Simulation summary

- Ca2MgAsSb (Cmc21): SevenNet-0 (machine-learned potential) formation energy from the elements -1.0 eV atom⁻¹
- CuCdGaS3 (Cm): GGA-PBEsol formation energy from the elements -0.6 eV atom⁻¹
- SrCa2Cu (P4mm): TM (remark: doubtful: it includes the strain energy of another functional's geometry) formation energy from the elements 0.1 eV atom⁻¹
- Y2ZnGeO6 (R-3): GGA-PBEsol formation energy from the elements -2.6 eV atom⁻¹
- TaNbCS2 (C2/m): rVV10 formation energy from the elements -1.0 eV atom⁻¹
- Sn9C (R3m): LDA formation energy from the elements 0.4 eV atom⁻¹
- Nb4Rh4Ga2BiSb (I-4): MACE-MPA-0 (machine-learned potential) formation energy from the elements -0.3 eV atom⁻¹
- La2NiSi3 (Pmm2): LDA formation energy from the elements -0.8 eV atom⁻¹
- Hf4Pt3NiGe4 (R3m): GGA-PBEsol formation energy from the elements -0.9 eV atom⁻¹
- Rb6Cl2IBr3 (C2): r²SCAN formation energy from the elements -2.1 eV atom⁻¹
- Ba2AuN (R3m): r²SCAN (remark: doubtful) formation energy from the elements -0.7 eV atom⁻¹
- Cs2HgCl (Cmcm): PET-OMat-S (machine-learned potential) formation energy from the elements -1.2 eV atom⁻¹
- ordered Sc0.625In0.375N (Pmmm): AM05 (remark: doubtful: it includes the strain energy of another functional's geometry) formation energy from the elements -1.3 eV atom⁻¹
- PbTiTeO6 (P312): r²SCAN formation energy from the elements -1.9 eV atom⁻¹
- HfTiGe2 (R-3m): TPSS formation energy from the elements -0.6 eV atom⁻¹
- Hf3SSe5 (P3m1): rVV10 formation energy from the elements -1.3 eV atom⁻¹